Computed values

Calculations on a Zn atom (bonded to 5 O; 3.82 Å from the defect) at interstitial H (charge -1; as H on metal; nearest metals Zn at 1.7 Å, In at 1.8 Å, Ga at 3.0 Å, Zn at 3.0 Å and Ga at 3.5 Å) in a-InGaZnO4 (cooling rate 270 K/ps) with LAK on r2SCAN geometries (remark: such values missed their lab check; a learned potential made the glass; usually not the lowest form at this charge) yield a ⁶⁷Zn NQCC (C_Q) of 21.8 MHz.
Calculations on a Zn atom (bonded to 3 O; to 4 O without the defect; 1.80 Å from the defect) at an O vacancy (charge 0; the missing O was bonded to 1 In, 1 Ga and 2 Zn; nearest metals In at 1.5 Å, Ga at 1.8 Å, Zn at 1.8 Å, Zn at 2.8 Å and Ga at 3.7 Å) in amorphous phase of In-Ga-Zn-O with 2:1:1 cation stoichiometry with HSE06 on r2SCAN geometries (remark: such values missed their lab check; a learned potential made the glass) yield a ⁶⁷Zn NQCC (C_Q) of -18.8 MHz.